DFT results

* AlNb3O9 in C2/c: r2SCAN meta-GGA low-frequency dielectric constant 9 [observed: AlNb3O9 (phase not stated): static permittivity 170 (ceramic, 298 K, approximate, small-signal)]
* Al$_2$O$_7$Si$_2$ in C2/c, No. 15: r2SCAN+rVV10 low-frequency dielectric constant 6